Computed values

rev-vdW-DF2 gives Magnéli phase Ti4O7 (remark: open d shells are described poorly without a U) a minimum O-O distance of 2.606 angstrom, a nearest O–Ti separation of 1.869 angstrom and a minimum Ti-Ti distance of 2.809 angstrom.
r2SCAN gives the (-201) TB in monoclinic ZrO2 a shortest O-O distance of 2.47 angstrom, a smallest O-Zr interatomic separation of 2.02 angstrom and a shortest Zr-Zr distance of 3.21 angstrom.
rev-vdW-DF2 gives V8O in P42/mnm, no. 136 (remark: open d shells are described poorly without a U) a minimum O-O distance of 2.958 angstrom, a nearest O–V separation of 1.919 angstrom and a minimum V-V distance of 2.468 angstrom.
rev-vdW-DF2 gives C-type Sc2O3 a minimum O-O distance of 2.734 angstrom, a nearest O–Sc separation of 2.084 angstrom and a minimum Sc-Sc distance of 3.240 angstrom.
r2SCAN predicts that the Σ17 (410)[001] symmetric tilt grain boundary in rutile SnO2 (remark: a lower structure may exist; may depend on the cell's size) has a shortest O-O distance of 2.54 angstrom, a smallest O-Sn interatomic separation of 1.99 angstrom and a shortest Sn-Sn distance of 3.04 angstrom.
rev-vdW-DF2 gives anti-CdI2-type Ti2O a minimum O-O distance of 2.961 angstrom, a nearest O–Ti separation of 2.132 angstrom and a minimum Ti-Ti distance of 2.813 angstrom.